crystal  space group  system  functional  remark  result
La2OS2  P21/c  electrons  HSE06 with spin–orbit coupling  -  thermopower at 300 K for a doping level of 1e+18 cm⁻³ -641 uV/K; thermopower at 300 K for a doping level of 1e+19 cm⁻³ -444 uV/K; thermopower at 300 K for a doping level of 1e+20 cm⁻³ -253 uV/K; thermopower at 300 K for a doping level of 1e+21 cm⁻³ -94 uV/K
O4 Tl3 V1  Imm2, orthorhombic  n-type carriers  r2SCAN with spin–orbit coupling  -  thermopower at 300 K for a doping level of 1e+18 cm⁻³ -672 uV/K; thermopower at 300 K for a doping level of 1e+19 cm⁻³ -475 uV/K; thermopower at 300 K for a doping level of 1e+20 cm⁻³ -285 uV/K; thermopower at 300 K for a doping level of 1e+21 cm⁻³ -116 uV/K
Au1 P1 S4  P-1, triclinic  n-type carriers  r2SCAN with spin–orbit coupling  The undoped crystal's own electrons and holes change the coefficient by 10 μV/K or more up to 10¹⁸ per cm³ at 900 K, and the second set's often at heavier doping and lower temperature too. Those values hang on the gap, and on giving electrons and holes the same relaxation time. r2SCAN usually makes a gap too narrow. HSE06 gives these bands a gap of 1.90 eV  thermopower at 300 K for a doping level of 1e+18 cm⁻³ -536 uV/K; thermopower at 300 K for a doping level of 1e+19 cm⁻³ -340 uV/K; thermopower at 300 K for a doping level of 1e+20 cm⁻³ -160 uV/K; thermopower at 300 K for a doping level of 1e+21 cm⁻³ -58 uV/K
Sr3CaSn4O12  Pm  electrons  r2SCAN with spin–orbit coupling  -  thermopower at 300 K for a doping level of 1e+18 cm⁻³ -370 uV/K; thermopower at 300 K for a doping level of 1e+19 cm⁻³ -182 uV/K; thermopower at 300 K for a doping level of 1e+20 cm⁻³ -54 uV/K